With r2SCAN, we obtain for a sheet of 1T-HfSe2 (P-3m1) (2 layers) an E<sub>vac</sub> − E<sub>VBM</sub> of 5.8 eV.
With PBEsol, we obtain for the (0001) ScInO<sub>3</sub> surface (R-3) (film thickness 14.4 Å) an E<sub>vac</sub> − E<sub>VBM</sub> of 6.3 eV.
With PBEsol, we obtain for the (110) surface of InN (F-43m) (8.8 Å film) an E<sub>vac</sub> − E<sub>VBM</sub> of 5.3 eV.
With revPBE, we obtain for the (010) InGaAlAs<sub>3</sub> surface (Cm) (film thickness 4.1 Å) an E<sub>vac</sub> − E<sub>VBM</sub> of 5.1 eV.
Calculations on the (0001) beta-Si<sub>3</sub>N<sub>4</sub> surface (P6<sub>3</sub>/m) (film thickness 7.3 Å) with HSE06@PBE yield an E<sub>vac</sub> − E<sub>VBM</sub> of 6.7 eV.
Calculations on the (010) ordered GeS<sub>0.5</sub>Te<sub>0.5</sub> surface (Cm) (film thickness 16.1 Å) with PBEsol yield an E<sub>vac</sub> − E<sub>VBM</sub> of 4.9 eV.
Calculations on the (001) rock-salt PbTe surface (Fm-3m) (film thickness 9.7 Å) with PBE yield an E<sub>vac</sub> − E<sub>VBM</sub> of 4.7 eV. As measured, PbTe (Fm-3m) has an ionisation energy of 5 eV (photoemission threshold).
Calculations on a nanosheet of InSe with PBE+D3(BJ) yield an E<sub>vac</sub> − E<sub>VBM</sub> of 5.4 eV.
With PW91, we obtain for the (100) ordered Hf<sub>0.5</sub>Ti<sub>0.5</sub>O<sub>2</sub> surface (I-4m2) (film thickness 7.8 Å) an E<sub>vac</sub> − E<sub>VBM</sub> of 6.9 eV.
Calculations on the (110) cubic SrF<sub>2</sub> surface (film thickness 16.3 Å) with PBEsol yield an E<sub>vac</sub> − E<sub>VBM</sub> of 6.5 eV. In experiments on SrF2 (Fm-3m), the ionisation energy is 10.96 eV (printed as work function, counted from valence band top).
Calculations on a sheet of BiSbS3 (R3m) (1 layer) with LDA (remark: doubtful) yield an E<sub>vac</sub> − E<sub>VBM</sub> of 6.3 eV.
Calculations on a nanosheet of ordered Cd<sub>0.5</sub>Zn<sub>0.5</sub>Cl<sub>2</sub> (C2/m) (2 ML) with revPBE+D3(BJ) yield an E<sub>vac</sub> − E<sub>VBM</sub> of 7.7 eV.
Calculations on the (110) MgZnHF<sub>3</sub> surface (Cmcm) (film thickness 4.5 Å) with PBE yield an E<sub>vac</sub> − E<sub>VBM</sub> of 7.9 eV.
Calculations on the (10-10) surface of wurtzite GaN (P63mc) (5.5 Å film) with r2SCAN+D4 yield an E<sub>vac</sub> − E<sub>VBM</sub> of 5.9 eV. When GaN (P63mc) is measured, the ionisation energy is 7.5 eV (p-type; sum of electron affinity and band gap).
Calculations on the (001) surface of karrooite (MgTi2O5) (Cmcm) (5.0 Å film) with PBEsol+U yield an E<sub>vac</sub> − E<sub>VBM</sub> of 5.7 eV.
Calculations on the (100) NaAuO<sub>2</sub> surface (C2/m) (film thickness 8.9 Å) with PBE yield an E<sub>vac</sub> − E<sub>VBM</sub> of 5.5 eV.